First-principles data

Task: estimate the r2SCAN meta-GGA result for tetragonal Ga₂CuIr₄Cr in P4/mmm.
Answer: zz component of the Cr electric-field-gradient tensor in its principal axis system 0.99 ×10²¹ V/m², asymmetry parameter of the electric field gradient at Cr 0.06, Cr quadrupolar coupling magnitude 3.59 MHz, Cr NQR frequency ν_NQR (highest line) 1.80 MHz, zz component of the Cu electric-field-gradient tensor in its principal axis system 0.69 ×10²¹ V/m² and asymmetry parameter of the electric field gradient at Cu 0.07

Q: What does r2SCAN with spin–orbit coupling give for triclinic C₁₄H₁₄BrNO in P-1?
A: The spin-orbit-induced spin splitting in the valence band is 0.00 meV, the valence-band spin-splitting strength α_v is 0.00 eV Å, the conduction-band spin splitting Δ_c is 0.00 meV and the spin-splitting coefficient α_CB is 0.00 eV Å.

Q: What does r2SCAN meta-GGA give for hexagonal Al₃CuNi₂Zr₃ in P-62m?
A: The ⟨q_Bader⟩(Zr) is 1.48 e, the ⟨q_Bader⟩(Ni) is -2.03 e, the ⟨q_Bader⟩(Cu) is -2.74 e and the ⟨q_Bader⟩(Al) is 0.78 e.

Q: What does r2SCAN+rVV10 give for orthorhombic SnLa₃N₂ in Pmmn?
A: The 5d orbital population per La atom (occupied states) is 1.7, the occupied La 5d band centre relative to E_F is -2.06 eV, the 4f orbital population per La atom (occupied states) is 0.2, the occupied La 4f band centre relative to E_F is -1.44 eV, the 5s orbital population per Sn atom (occupied states) is 1.5 and the occupied Sn 5s band centre relative to E_F is -6.36 eV.

Q: What does r2SCAN meta-GGA give for trigonal Al₂AuNi₃Hf₂ in P3m1?
A: The formation energy is -0.65 eV/atom.

Task: estimate the r2SCAN shifted to the HSE06 gap result for orthorhombic InZnON in Pmc2₁.
Answer: refractive index in the long-wavelength limit 2.43, high-frequency dielectric constant 5.93, refractive index n (λ = 589 nm) 2.40, Δn(λ → ∞) 0.021, Δn(589 nm) 0.259 and lowest photon energy with direct absorption coefficient α_dir ≥ 1 μm⁻¹ 1.14 eV

Task: estimate the r2SCAN meta-GGA result for orthorhombic Sn₂Au₉La₃ in Immm.
Answer: average volume per atom 22.6 A^3/atom

Task: estimate the r2SCAN meta-GGA result for hexagonal ordered Hf₀.₅Ti₀.₅As in P6₃mc.
Answer: unscreened Drude plasma frequency ħω_p 2.63 eV, lowest bare plasma energy over all polarisations 2.01 eV, lowest-energy plasmon 19.32 eV, solar absorptance of an opaque sample 47 %, luminous transmittance of a 10 nm thick film 31 % and hyperbolic window width 0.00 eV

Q: What does r2SCAN meta-GGA give for orthorhombic Co₃Fe₅ in Immm?
A: The formation energy is -0.18 eV/atom.

Q: What does r2SCAN meta-GGA give for tetragonal In₃Pd₁₂Zr in P4/mmm?
A: The average imaginary part of the interband relative permittivity (800–2500 nm) is 34.

Q: What does r2SCAN meta-GGA give for HfRh6In5 in Cmmm?
A: The calculated bandgap energy is 0.00 eV.

Q: What does r2SCAN meta-GGA give for tetragonal Ir₂Sc₂La in I4/mmm?
A: The mean Bader basin volume V_Bader of La is 22.8 Å3, the mean Bader basin volume V_Bader of Sc is 11.6 Å3 and the mean Bader basin volume V_Bader of Ir is 32.1 Å3.

Task: estimate the r2SCAN+rVV10 result for monoclinic ThSe₂Cl₂ in C2/m.
Answer: 44 component of the elastic stiffness tensor in Voigt notation 7.6 GPa, 55 component of the elastic stiffness tensor in Voigt notation 8.0 GPa, 66 component of the elastic stiffness tensor in Voigt notation 14.3 GPa, 15 component of the elastic stiffness tensor in Voigt notation -1.7 GPa, 25 component of the elastic stiffness tensor in Voigt notation 0.0 GPa and 35 component of the elastic stiffness tensor in Voigt notation -0.9 GPa

Task: estimate the r2SCAN meta-GGA result for orthorhombic Y₄C₂O in Imma.
Answer: number of interstitial electrons per formula unit 0.60

Q: What does r2SCAN+rVV10 give for monoclinic WSn₃O₆ in C2/c?
A: The shear modulus G is 19.3 GPa, the E is 48.7 GPa, the Poisson ratio is 0.26, the calculated density is 6.50 g/cc, the bulk modulus under hydrostatic loading is 31.8 GPa and the A^U is 1.8.

Task: estimate the r2SCAN meta-GGA result for Ni5Ga2Si in I4/mmm.
Answer: reflectance (λ = 450 nm) 48 %, reflectance (λ = 550 nm) 57 %, reflectance (λ = 633 nm) 62 % and reflectance (λ = 650 nm) 63 %

Q: What does r2SCAN meta-GGA give for monoclinic Th₄Ge₃N₂ in C2/m?
A: The ⟨q_Bader⟩(Th) is 1.99 e, the ⟨q_Bader⟩(Ge) is -1.50 e and the ⟨q_Bader⟩(N) is -1.72 e.

Q: What does r2SCAN meta-GGA give for tetragonal Zn₈Ni₄Zr in I4/mmm?
A: The imaginary part of the dielectric constant due to interband transitions at 0.5 eV is 126, the imaginary part of the dielectric constant due to interband transitions at 0.75 eV is 71, the imaginary part of the dielectric constant due to interband transitions at 1 eV is 39, the imaginary part of the dielectric constant due to interband transitions at 1.25 eV is 25, the imaginary part of the dielectric constant due to interband transitions at 1.5 eV is 18 and the imaginary part of the dielectric constant due to interband transitions at 2 eV is 18.

Q: What does r2SCAN meta-GGA give for tetragonal Ni₄YSb₂ in P4₂/mnm?
A: The 4d orbital population per Y atom (occupied states) is 2.4, the occupied Y 4d band centre relative to E_F is -2.91 eV, the 3d orbital population per Ni atom (occupied states) is 9.0, the occupied Ni 3d band centre relative to E_F is -1.78 eV, the 5s orbital population per Sb atom (occupied states) is 1.5 and the occupied Sb 5s band centre relative to E_F is -10.63 eV.

Task: estimate the r2SCAN+rVV10 result for tetragonal NbRb₂SBr₅ in I4mm.
Answer: average volume per atom 31.2 A^3/atom

Q: What does r2SCAN+rVV10 give for RbAgHfTeSe2 in P21/m?
A: The 4p orbital population per Rb atom (occupied states) is 6.0, the occupied Rb 4p band centre relative to the VBM is -12.00 eV, the 4d orbital population per Ag atom (occupied states) is 9.8, the occupied Ag 4d band centre relative to the VBM is -4.97 eV, the 5d orbital population per Hf atom (occupied states) is 2.7 and the 5s orbital population per Te atom (occupied states) is 1.8.

Task: estimate the r2SCAN meta-GGA result for Ta2AlB6 in P6/mmm.
Answer: imaginary part of the dielectric constant due to interband transitions at 0.5 eV 56, imaginary part of the dielectric constant due to interband transitions at 0.75 eV 35, imaginary part of the dielectric constant due to interband transitions at 1 eV 33, imaginary part of the dielectric constant due to interband transitions at 1.25 eV 22, imaginary part of the dielectric constant due to interband transitions at 1.5 eV 22 and imaginary part of the dielectric constant due to interband transitions at 2 eV 23

Q: What does r2SCAN meta-GGA give for orthorhombic OsLuB₂ in Pnma?
A: The 11 component of the elastic stiffness tensor in Voigt notation is 397 GPa, the 12 component of the elastic stiffness tensor in Voigt notation is 90.9 GPa, the 13 component of the elastic stiffness tensor in Voigt notation is 146 GPa, the 22 component of the elastic stiffness tensor in Voigt notation is 458 GPa, the 23 component of the elastic stiffness tensor in Voigt notation is 176 GPa and the 33 component of the elastic stiffness tensor in Voigt notation is 397 GPa.

Task: estimate the r2SCAN meta-GGA result for hexagonal AgCaSb in P-62m.
Answer: CIELAB lightness L* 75, CIELAB a* -5, b* value -2 and C* (CIELAB color) 6